Computed values

Task: estimate the HSE06-D3(BJ)//r2SCAN+rVV10 result for the reaction O-Zr(MeCp)2(OMe)* + H2O → O-Zr(MeCp)2(OH)* + MeOH (co-reactant's ligand exchange; following O-H* + Zr(MeCp)2Me(OMe) → O-Zr(MeCp)2(OMe)* + CH4; the grafted Zr is bonded to one O of the surface) on α-cristobalite SiO2(101) slab with 4.9 single Si–OH groups per square nanometer of surface (1.63 nm² surface cell) (remark: r2SCAN+rVV10 missed its lab check on barriers; a higher saddle may lie on the way).
Answer: E_act (adsorbed reactants → TS) 0.87 eV, transition-state energy relative to the separated reactants 0.38 eV and transition-state energy relative to the adsorbed products 0.85 eV

Task: estimate the r2SCAN+rVV10 result for the etch step (*Ge)SiI3 + HF(g) → *GeH + SiI3F(g) (HF breaking the last Si-Ge back bond) on Ge(111):H (1 H per top Ge) (1.25 nm² supercell) (remark: this method missed its lab check on barriers; a lower path may exist).
Answer: E_act (adsorbed reactants → TS) 1.89 eV, transition-state energy relative to the separated reactants 1.64 eV and transition-state energy relative to the adsorbed products 2.64 eV

Q: What does HSE06-D3(BJ)//r2SCAN+rVV10 give for the reaction N-SiH2(NHtBu)* + NH2 → N-SiH2(NH2)* + NHtBu (ligand's substitution by a radical; following N-H* + SiH2(NHtBu)2 → N-SiH2(NHtBu)* + tBuNH2; the grafted Si is bonded to one NH of the surface) on β-Si3N4(0001) with 6.0 NH2 and 6.0 NH per nm² (1.50 nm² cell) (remark: not checked against measurements; a barrierless path may exist)?
A: The Ea from the start of the path is 0.08 eV, the transition-state energy relative to the separated reactants is -0.15 eV, the barrier for the back reaction of the adsorbed products is 0.47 eV and the maximum uphill energy along the full pathway through desorption, from any state to any later one is 0.38 eV.

Task: estimate the rev-vdW-DF2//r2SCAN+rVV10 result for the reaction SiH3* → SiH2* + H* (decomposition of an adsorbed fragment; the group's H moves to a surface Si atom that is two bonds from its site) at the two atoms of one dimer (Si-SiH3 and Si-H) on otherwise clean Si(001)-2×1 with its in-plane lattice constant strained by +3.0% (surface cell area 2.51 nm²) (remark: r2SCAN+rVV10 missed its lab check on barriers; a bare dimer is flat rather than buckled in some state; a spin crossing wasn't calculated; on this stretched face a flat dimer may be lower).
Answer: highest minimum-to-saddle barrier 1.08 eV

Q: What does RPBE//r2SCAN+rVV10 give for the reaction O-H* + Ni(acac)2 → O-Ni(acac)* + Hacac (first ligand exchange) on hydroxylated α-Al2O3(0001) with 15.3 bridging OH/nm² (surface cell area 1.37 nm²) (remark: r2SCAN+rVV10 missed its lab check on barriers; a spin crossing wasn't calculated; a structure isn't fully relaxed)?
A: The barrier height referenced to the adsorbed state is 1.63 eV and the maximum uphill energy along the full pathway through desorption, from any state to any later one is 2.18 eV.

Task: estimate the rev-vdW-DF2//r2SCAN+rVV10 result for the reaction Ge2H5* + H* → GeH2* + GeH4(g) (elimination from an adsorbed fragment; the group's GeH3 leaves with the other site's H, and its Ge atom bonds to that site) at two bonded surface atoms (Ge-Ge2H5 and Ge-H) on (110)-oriented Si with an otherwise H-saturated surface (1.25 nm² surface cell) (remark: not checked against measurements; the saddle may be that of another motion).
Answer: highest minimum-to-saddle barrier 2.00 eV and barrier of the reverse reaction (largest minimum-to-saddle energy rise) 0.51 eV